Calculated properties

compound, system, theory, remark, result
amorphous InGaZnO4 (cooled at 3 K/ps), H that isn't a hydroxyl's at an O vacancy holding one H (charge 0; with one electron trapped on metals), r²SCAN, not checked against measurements; a learned potential made the glass; such forms are almost never the stable ones; most sites may ionize in a larger cell; some sites aren't minima in HSE06; some sites have a separate and much higher structure than the next lower charge's, "mean value of the isotropic ¹H hyperfine parameter over 13 sites 80 MHz; ¹H isotropic hyperfine coupling a_iso (lowest of 13 sites) 7.0 MHz; isotropic part of the ¹H hyperfine tensor (highest value among 13 sites) 195 MHz; 1σ spread in A_iso(¹H) across 13 sites 62 MHz; isotropic ¹H hyperfine coupling, mean over the 3 sites where it's bonded to 1 In and 1 Ga 58 MHz; isotropic ¹H hyperfine coupling, mean over the 3 sites where it's bonded to 1 In and 1 Zn 103 MHz"
amorphous In-Ga-Zn oxide (In:Ga:Zn = 3:1:2), "H atom (neighbours Ga at 1.65 Å (which has 4 O), In at 2.38 Å (3 O); nearest O at 2.71 and 2.73 Å) at an O vacancy holding one H (charge 0; as H on metal; the missing O was bonded to 2 In and 1 Ga; nearest metals Ga at 1.8 Å, In at 2.4 Å, In at 2.5 Å, Ga at 3.1 Å and Zn at 3.2 Å)", HSE06 on r²SCAN geometries, not checked against measurements; a learned potential made the glass; it may ionize in a larger cell; this form is never the stable one in HSE06, isotropic ¹H HFCC 90 MHz; ¹H hyperfine coupling tensor principal component (smallest in magnitude) 84.0 MHz; ¹H HFCC (intermediate-magnitude principal component) 86.0 MHz; largest-magnitude principal value of the ¹H hyperfine tensor 99.0 MHz
amorphous In-Zn oxide (In:Zn = 2:1), H that isn't a hydroxyl's at an O vacancy holding one H (charge 0; with one electron trapped on metals), LAK on r²SCAN geometries, not checked against measurements; a learned potential made the glass; such forms are almost never the stable ones; most sites may ionize in a larger cell; some sites aren't minima in HSE06; some sites ionize in HSE06; some sites have a separate and much higher structure than the next lower charge's, "mean value of the isotropic ¹H hyperfine parameter over 11 sites 78 MHz; ¹H isotropic hyperfine coupling a_iso (lowest of 11 sites) 25 MHz; isotropic part of the ¹H hyperfine tensor (highest value among 11 sites) 211 MHz; 1σ spread in A_iso(¹H) across 11 sites 64 MHz; mean isotropic hyperfine coupling constant of ¹H over the 4 sites bonded to 2 In 110 MHz; isotropic ¹H hyperfine coupling, mean over the 3 sites where it's bonded to 1 In and 2 Zn 42 MHz"
"amorphous multicomponent oxide with In, Ga and Zn cations in a mole ratio of 1:1:2", H that isn't a hydroxyl's at an O vacancy holding one H (charge 0; with one electron trapped on metals), HSE06 on r²SCAN geometries, not checked against measurements; a learned potential made the glass; such forms are almost never the stable ones; some sites may ionize in a larger cell; some sites have a separate and much higher structure than the next lower charge's, "mean value of the isotropic ¹H hyperfine parameter over 22 sites 38 MHz; ¹H isotropic hyperfine coupling a_iso (lowest of 22 sites) 3.0 MHz; isotropic part of the ¹H hyperfine tensor (highest value among 22 sites) 209 MHz; 1σ spread in A_iso(¹H) across 22 sites 50 MHz; isotropic ¹H hyperfine coupling, mean over the 4 sites where it's bonded to 1 Ga and 1 Zn 27 MHz; isotropic ¹H hyperfine coupling, mean over the 3 sites where it's bonded to 1 In and 1 Zn 53 MHz"